Task: estimate the rev-vdW-DF2 result for MoCl5 adsorbed on the clean W(110) surface (not dissociated, surface concentration 0.88E14 cm-2) (remark: the same calculation in r2SCAN+rVV10 missed its lab check; at best metastable, as a reacted form is lower in r2SCAN+rVV10).
Answer: adsorption energy (negative if bound) -6.02 eV

Task: estimate the RPBE//rev-vdW-DF2 result for MoOBr adsorbed on Si-terminated t-MoSi2(112) (remark: the same calculation in rev-vdW-DF2 missed its lab check).
Answer: adsorption energy E_ads (negative = bound) -4.61 eV and formation energy referenced to solid Mo and gas-phase HBr, H2O and H2 -1.93 eV

Task: estimate the rev-vdW-DF2 result for MoO2Cl2 on the (110) surface of molybdenum precovered with 10.7 oxygen atoms per nm² (cell cross-section 1.12 nm^2) (remark: this method missed its lab check on clean surfaces; the layer rearranges into a higher form than its reference, and a lower one may exist; an adsorbed state may be short-lived; it may split as it lands; the layer has a lower arrangement that the search missed).
Answer: adsorption energy E_ads (negative = bound) -2.75 eV and adsorption energy relative to that on the clean surface (positive = destabilized) 2.24 eV

Q: What does r2SCAN+rVV10 give for SbEt3 adsorbed on hydroxylated α-Al2O3(0001), with 15.3 bridging OH per nm² (coverage 0.73 per nm², intact) (remark: not checked against measurements)?
A: The adsorption energy (negative if bound) is -0.71 eV.

Q: What does ωB97M-V//r2SCAN+rVV10 give for RuO4/α-cristobalite SiO2(101), surface groups: 2.4 OSiMe3 nm⁻² + 2.4 OH nm⁻² (not dissociated, surface concentration 0.61E14 cm-2) (remark: not checked against measurements; one of several forms of this termination; at best metastable, as a reacted form is lower in r2SCAN+rVV10)?
A: The adsorption energy (negative if bound) is -0.56 eV.

Task: estimate the RPBE-D3//r2SCAN+rVV10 result for NH2/GaN(0001) with OH and H2O on the top-layer Ga atoms in a 3:1 ratio (not dissociated, surface concentration 0.95E14 cm-2) (remark: not checked against measurements; the slab has an unscreened polarization field; the surface is metastable, as it has a lower form).
Answer: adsorption energy (negative if bound) -0.32 eV

Task: estimate the r2SCAN+rVV10 result for atomic Br adsorbed on a-HfO2 with 6.7 OH nm⁻² (adsorbate density 0.84 nm^-2) (remark: not checked against measurements; the gap nearly closes, so it's sensitive to the cell and method; one small patch, and a learned potential made the glass).
Answer: adsorption energy (negative if bound) -1.14 eV and adsorption energy per half Br2 molecule consumed, free Br2 as reference 0.03 eV

Q: What does RPBE-D3//r2SCAN+rVV10 give for Si2H6 on β-Si3N4(0001) with surface coverages of 6.0 NH2/nm² and 6.0 NH/nm² (not dissociated, surface concentration 0.67E14 cm-2) (remark: not checked against measurements)?
A: The adsorption energy (negative if bound) is -0.34 eV.

Q: What does RPBE-D3//r2SCAN+rVV10 give for PH3 adsorption complex on hydroxylated wz-ZnO(10-10) (3.0 terminal OH/nm², 3.0 bridging OH/nm², 3.0 H2O/nm²) (not dissociated, surface concentration 0.75E14 cm-2) (remark: not checked against measurements)?
A: The adsorption energy (negative if bound) is -0.31 eV.

Q: What does HSE06-D3//r2SCAN+rVV10 give for HfCl4 adsorbed on bare α-MoO3(010) (coverage 0.77 per nm², intact) (remark: not checked against measurements)?
A: The adsorption energy (negative if bound) is -0.68 eV.

Q: What does optB88-vdW//rev-vdW-DF2 give for NH3 adsorbed on N-terminated ε-TaN(10-11) (remark: the same calculation in rev-vdW-DF2 missed its lab check)?
A: The adsorption energy E_ads (negative = bound) is -1.72 eV.

Task: estimate the r2SCAN+rVV10//rev-vdW-DF2 result for atomic Cl adsorbed on Si-terminated C54-TiSi2(111) precovered with 17.6 Ti per nm² (cell cross-section 1.36 nm^2) (remark: the same calculation in rev-vdW-DF2 missed its lab check on clean surfaces; the program warned about an electronic state).
Answer: adsorption energy E_ads (negative = bound) -5.14 eV and adsorption energy relative to that on the clean surface (positive = destabilized) -1.82 eV

Task: estimate the RPBE//rev-vdW-DF2 result for CH2CHCCH* on Al/Rh-terminated RhAl(110) (remark: the same calculation in rev-vdW-DF2 missed its lab check).
Answer: adsorption energy E_ads (negative = bound) -1.19 eV and formation energy with CH4(g) and H2(g) as reference states 5.93 eV

Task: estimate the ωB97M-V//r2SCAN+rVV10 result for In(acac)3 adsorbed on hydroxylated β-Ga2O3(010), with 5.8 terminal OH and 5.8 bridging OH per nm² (coverage 0.49 per nm², intact) (remark: not checked against measurements; partly dissociated, with a bond stretched by over 18%).
Answer: adsorption energy (negative if bound) -1.96 eV

Q: What does rev-vdW-DF2 give for WOCl3 adsorbed on Si-terminated t-WSi2(112) (remark: this method missed its lab check; the surface itself rearranges; some starts fell apart, so it may be short-lived)?
A: The adsorption energy E_ads (negative = bound) is -3.08 eV and the formation energy referenced to solid W and gas-phase HCl, H2O and H2 is -3.31 eV.

Q: What does optB88-vdW//rev-vdW-DF2 give for C2H2 on Co(0001) (remark: the same calculation in rev-vdW-DF2 missed its lab check)?
A: The adsorption energy E_ads (negative = bound) is -2.76 eV and the formation energy with CH4(g) and H2(g) as reference states is 1.67 eV.